Calculated properties

Task: estimate the r2SCAN+rVV10 result for NH4H2PO4 (P212121).
Answer: nearest neighbours (H–O) 1.00 Å, nearest neighbours (N–H) 1.03 Å and nearest neighbours (P–O) 1.50 Å

Task: estimate the r2SCAN result for CuMn₂GeS₄ (I-42m, tetragonal).
Answer: permittivity at 633 nm (ε1) 4.6 and permittivity at 633 nm (ε2) 6.2

Task: estimate the r2SCAN result for LaZn₄Ge₃ (P4/mmm, tetragonal).
Answer: resistivity times mean free path along worst axis 52.2 ×10⁻¹⁶ Ω m²

Task: estimate the r2SCAN+rVV10 shifted to the HSE06 gap result for C₉H₉CuNO₂S (P-1, triclinic).
Answer: calculated onset above band gap 0.07 eV, onset of direct absorption at 10 per μm 2.71 eV, direct absorption at 589 nm 0.00 per μm and efficiency of an ideal solar cell 0.5 μm thick by direct absorption 7.9 %

Task: estimate the r2SCAN result for NiB (Cmcm).
Answer: resistivity times mean free path along worst axis 14.3 ×10⁻¹⁶ Ω m²

Task: estimate the r2SCAN result for ordered Rb₀.₄Li₀.₆Cl (Immm, orthorhombic).
Answer: energy above hull 40 meV/atom, cohesive energy 3.37 eV/atom and density 2.47 g/cm³

Task: estimate the r2SCAN+rVV10 result for Li3Tl3CaI8 (R-3m).
Answer: volume 35.8 Å³/atom

Q: What does r2SCAN give for CrGa₂Al₈ (C2/m, monoclinic)?
A: The quadrupole coupling size (Ga) is 6.10 MHz and the highest NQR line (Ga) is 3.06 MHz.